Simulation summary

Within DFT (r2SCAN), MgHgSnPbP$_{4}$ (I$\bar{4}$) is found to have a hole mass (harmonic mean over directions) of 0.119 m_e, a highest zone-centre vibration of the computed cell of 365.7 cm⁻¹ and an energy of mixing from MgHgSn2P4 and MgHgPb2P4 in the I-4 structure of 0.235 meV/atom. Within DFT (r2SCAN), K$_{2}$SrSnTe$_{4}$ (I$\bar{4}$2m) is found to have a hole mass (harmonic mean over directions) of 0.928 m_e. Be3HgS3Se (P3m1) was studied in BLYP+U, where its hole mass (harmonic mean over directions) equals 0.626 m_e, its shear modulus (Hill average) equals 39.36 GPa, its Young's modulus (Hill average) equals 98.31 GPa, its elastic constant C11 equals 109.1 GPa and its elastic constant C12 equals 37.98 GPa. Within r2SCAN+SOC, KMg$_{4}$Sb$_{3}$ (P4/mmm) is found to have a hole mass (harmonic mean over directions) of 0.631 m_e. Within AM05, In4Al4PAs7 (R3m) is found to have a hole mass (harmonic mean over directions) of 0.161 m_e. InSnGaF6 (P3) was studied in TASK, where its hole mass (harmonic mean over directions) equals 2.554 m_e. Hf$_{2}$TiRu$_{3}$Fe$_{3}$Ge$_{3}$ (Imm2) was studied in hybrid DFT (HSE06), where its hole mass (harmonic mean over directions) equals 0.265 m_e and its energy of mixing from TiRuFeGe and HfRuFeGe in the F-43m structure equals 7.640 meV/atom. AuRhO$_{2}$ (P6$_{3}$/mmc) was studied in DFT-LDA, where its hole mass (harmonic mean over directions) equals 3.823 m_e. Within DFT (r2SCAN), NaLi$_{2}$LaBi$_{2}$ (P$\bar{3}$m1) is found to have a hole mass (harmonic mean over directions) of 0.271 m_e. Within DFT (PBEsol), Cs$_{4}$TlF$_{5}$ (I4) is found to have a hole mass (harmonic mean over directions) of 2.204 m_e, a shear modulus (Hill average) of 10.41 GPa, a Young's modulus (Hill average) of 27.32 GPa, an elastic constant C11 of 43.62 GPa and an elastic constant C12 of 16.13 GPa. Within DFT (PBEsol), Zn$_{3}$HgS$_{2}$Se$_{2}$ (R3m) is found to have a hole mass (harmonic mean over directions) of 0.245 m_e. Within DFT (r2SCAN), Ti$_{3}$Pt$_{3}$Ge$_{2}$Si (I$\bar{4}$m2) is found to have a hole mass (harmonic mean over directions) of 0.640 m_e. Within DFT (r2SCAN), LaLu$_{5}$WO$_{12}$ (P1) (remark: doubtful) is found to have a hole mass (harmonic mean over directions) of 2.458 m_e. Within DFT (PBEsol), Ge$_{2}$ClF$_{5}$ (I4mm) is found to have a hole mass (harmonic mean over directions) of 1.149 m_e. Within DFT (r2SCAN), ordered Mg$_{0.8}$Zn$_{0.2}$Se (I$\bar{4}$m2) is found to have a hole mass (harmonic mean over directions) of 0.588 m_e. Ba$_{2}$GaNbO$_{6}$ (Fm$\bar{3}$m) was studied in AK13 (remark: doubtful), where its hole mass (harmonic mean over directions) equals 1.567 m_e. yttrium tantalate (I$\bar{4}$m2) was studied in DFT (PBEsol), where its hole mass (harmonic mean over directions) equals 2.900 m_e. Within DFT (PBEsol), SrZn$_{2}$P$_{2}$ (P$\bar{3}$m1) is found to have a hole mass (harmonic mean over directions) of 0.208 m_e. Within r2SCAN+D4, Mg2Zn3Se4Te (Imm2) (remark: doubtful) is found to have a hole mass (harmonic mean over directions) of 0.672 m_e. Na$_{2}$GeBr$_{3}$Cl (Amm2) was studied in DFT (PBEsol), where its hole mass (harmonic mean over directions) equals 1.531 m_e and its highest zone-centre vibration of the computed cell equals 202.2 cm⁻¹. LaAlBr$_{6}$ (Fm$\bar{3}$m) was studied in hybrid DFT (HSE06) (remark: doubtful), where its hole mass (harmonic mean over directions) equals 1.361 m_e. Fr$_{2}$CdTe$_{2}$ (Ibam) was studied in DFT (r2SCAN) (remark: doubtful), where its hole mass (harmonic mean over directions) equals 1.210 m_e. ordered Mg$_{0.6}$Zn$_{0.4}$O (R$\bar{3}$m) was studied in MS0, where its hole mass (harmonic mean over directions) equals 1.117 m_e. Sn$_{2}$GeSiO$_{8}$ (Cmmm) was studied in DFT (PBEsol), where its hole mass (harmonic mean over directions) equals 1.367 m_e, its shear modulus (Hill average) equals 116.7 GPa, its Young's modulus (Hill average) equals 298.6 GPa, its Poisson's ratio (Hill average) equals 0.280 and its longitudinal speed of sound in a polycrystal equals 7.819 km/s. Within DFT (r2SCAN), ordered BaSe$_{2.5}$S$_{0.5}$ (C2) is found to have a hole mass (harmonic mean over directions) of 0.670 m_e and a highest zone-centre vibration of the computed cell of 370.9 cm⁻¹. Within DFT (PBEsol), Cs2CaBr2I2 (I4/mmm) (remark: doubtful) is found to have a hole mass (harmonic mean over directions) of 1.649 m_e. Cs$_{2}$Li$_{2}$SeTe (P4mm) was studied in vdW-DF, where its hole mass (harmonic mean over directions) equals 0.918 m_e. Cu2AlGaSe2Te2 (C2) was studied in SCAN+rVV10, where its hole mass (harmonic mean over directions) equals 0.227 m_e and its energy of mixing from CuAlSeTe and CuGaSeTe in the I212121 structure equals 0.696 meV/atom. Within hybrid DFT (HSE06), Cs$_{3}$NbSe$_{3}$Te (R3m) is found to have a hole mass (harmonic mean over directions) of 2.138 m_e. Within DFT-LDA, Ba$_{2}$SnGeO$_{6}$ (P2$_{1}$) is found to have a hole mass (harmonic mean over directions) of 3.508 m_e. MgCd$_{3}$S$_{2}$TeSe (Cm) was studied in r2SCAN+D4, where its hole mass (harmonic mean over directions) equals 0.390 m_e and its highest zone-centre vibration of the computed cell equals 327.7 cm⁻¹. Within MVS, InGa$_{3}$Al$_{4}$As$_{8}$ (R3m) is found to have a hole mass (harmonic mean over directions) of 0.385 m_e.